| formula | space group | case | theory | net spin moment [μB/atom] |
|---|---|---|---|---|
| tetragonal ErOs<sub>2</sub>Si<sub>2</sub> | I4/mmm, No. 139 | - | PBEsol+SOC | 0.50 |
| rhombohedral Cr<sub>3</sub>Te<sub>8</sub>Ti | R-3m, No. 166 | atomically thin sheet, layer count 2 | HSE06 | 0.65 |